Computed values

When perovskite CdHfO₃ is calculated with DFT (PBEsol), the average volume per atom is 12.3 Å3/atom.
We ran PET-OMat-S (machine-learned potential) on CoCu (R3m) and found that its Hill shear modulus is 69.48 GPa, its aggregate Young's modulus Y (VRH) is 182.9 GPa, its c11 is 296.7 GPa, its c12 is 128.0 GPa, its c13 is 88.21 GPa and its c33 is 293.6 GPa.
When a Pd substitutional on As (Pd_As) in CdAs₂ (I4₁22) (substituted fraction x = 1/16) is calculated with r2SCAN meta-GGA, the cell parameter a is 8.047 Å, the unit-cell parameter c is 4.681 Å, the doped-site bond distance d_avg, averaged over the 4 nearest neighbours is 2.615 Å and the volumetric strain based on volume per atom is -0.676 %.
When a Ca₃CuN₂O(1 1 0) slab (P4/mmm) (4.9 Å thick film) is calculated with HSE06 hybrid DFT, the D(E) averaged from about 0.2 eV below to about 0.2 eV above E_F is 0.532 states/eV per atom.